DFT results

PBEsol on HSE06 geometries predicts that yttrium on the hafnium site paired with aluminum on the hafnium site in monoclinic HfO$_2$ (space group P2$_1$/c) (charge -1, spin 1/2, about C1 symmetry, nucleus: Hf with 7 O at 2.03 to 2.28 Å, 3.71 Å from the atom with the most spin) (remark: this charge is never the stable one) has a Voronoi atomic spin population ρ of 0.001 electrons. r²SCAN on HSE06 geometries gives magnesium on the silicon site paired with magnesium on the silicon site in 4H-SiC (space group P6$_3$mc) (4H polytype, charge -1, spin 3/2, on the hexagonal site of Si and the quasi-cubic site of Si, about C1 symmetry, nucleus: Mg with 4 C at 2.05 to 2.17 Å, part of the defect, 2.07 Å from the atom with the most spin) a Voronoi atomic spin population ρ of 0.088 electrons.